| Compound | Space group | Method | Theoretical bandgap energy [eV] |
|---|---|---|---|
| TiRuSi | P-62m | SCAN | 0.00 |